Calculations on a H–F defect pair (H_{i}–F_{O}) in baddeleyite-type HfO2 (O site with Hf coordination number 4 and average bond distance 2.20 Å, supercell moment 1 μB for charge -1, 0 μB for charge -2, metastable atomic arrangement for charge -1) with HSE06 (remark: it has rearranged away from the named sites; one charge is never the lowest (negative U); such barriers missed their lab check, and real ones can be far lower) yield a classical capture barrier from the configuration-coordinate curves (electron capture at charge -1) of 0.05 eV and a Marcus capture barrier (electron capture at charge -1) of 0.05 eV.